Calculated properties

G0W0@ωB97X-D3(BJ)//ωB97X-D3(BJ) run on gaseous BCl2(hfac), name: dichloro(hexafluoroacetylacetonato)borane (remark: not checked against measurements) finished: binding energy of occupied level 18 counted down from the HOMO, degenerate levels counted once = 20.2 eV, binding energy of occupied level 19 counted down from the HOMO, degenerate levels counted once = 21.2 eV, binding energy of occupied level 20 counted down from the HOMO, degenerate levels counted once = 21.3 eV, binding energy of occupied level 21 counted down from the HOMO, degenerate levels counted once = 21.5 eV, binding energy of occupied level 22 counted down from the HOMO, degenerate levels counted once = 22.6 eV, binding energy of occupied level 23 counted down from the HOMO, degenerate levels counted once = 23.3 eV